According to r2SCAN meta-GGA, TaPd4Au4 in #139 has a unscreened plasma energy of free electrons of 4.09 eV, a least unscreened plasma energy over polarisations of 3.96 eV, a plasmonic quality −ε1/ε2 at 633 nm of 0.11, a sunlight absorbed by an opaque piece of 37 %, a daylight through a 10 nm film of 17 % and a width of hyperbolic range of 0.00 eV.
At the r2SCAN meta-GGA level, V2Mn4Ga3C3 in C2/c shows a volume of 11.6 Å³ per atom.